DFT results

formula & case & functional & remark & result \\
\hline
free-standing Hf$_{0.5}$Zr$_{0.5}$O$_{2}$ slab (parent phase: monoclinic P21/c, orientation: (001), cation layers: 6) & Hf–Zr plane-alternated film, 2×1 periodicity, bare, 1 Ba_Hf and 1 V_O per cell of area 53 Å², dopants in the surface cation layer on the lower-vacuum-level side of the undoped film & r2SCAN+rVV10 & not checked against measurements; includes a lasting rearrangement of the host & solution energy per barium atom from rock-salt BaO, releasing monoclinic HfO$_{2}$ -1.821 eV per Ba; Δ(ΔE$_{vac}$) on doping (higher minus lower vacuum-level face of the undoped film) 1.78 eV \\
freestanding anatase-phase (I41/amd) TiO$_{2}$ nanosheet with (101) faces and 6 cation layers & 2×1 cell, bare, 1 Ba on Ti sites and 1 O vacancy per 39 Å² cell, dopants in the outermost cation layer & r2SCAN on r2SCAN+rVV10 geometries & not checked against measurements & solution energy (taking up rock-salt BaO and giving off rutile TiO2) -0.755 eV per Ba; dopant-induced shift in the vacuum-level step ΔE$_{vac}$ (dopant side minus far side) -2.51 eV \\
unsupported (100) nanosheet comprising 6 cationic layers of orthorhombic Pca21-HfO$_{2}$ & polar axis along c, 1×2 cell, no passivation, 1 Hf replaced by Ba with 1 vacant O site(s) per 51 Å² cell, dopants in the middle layers & PBEsol on r2SCAN+rVV10 geometries & not checked against measurements & solution energy per barium atom from rock-salt BaO, releasing monoclinic HfO$_{2}$ 1.482 eV per Ba; magnitude of the doping-induced change in the vacuum-level step 0.86 eV \\